Co2 Ge1 Mn4 Si1 (P4̄m2, #115) by r²SCAN (remark: doubtful: it includes the strain energy of another functional's geometry) -> E_form -0.20 eV atom⁻¹
Ru1 S4 W3 (P1̄, #2) by r²SCAN -> E_form -0.39 eV atom⁻¹
Fe2CoNiGe8 (Immm) by r²SCAN -> E_form 0.10 eV atom⁻¹
Mo1 S2 Se2 Sn1 (C2/m, #12) by LDA -> E_form -0.45 eV atom⁻¹